DFT results

Within PET-OMat-S (machine-learned potential), Mg$_{2}$SbN (space group R$\bar{3}$m) (at the lattice parameters of Mg$_{2}$BiN) is found to have a lowest Γ-point phonon frequency excluding acoustic modes (imaginary reported as negative) of 27.73 1/cm.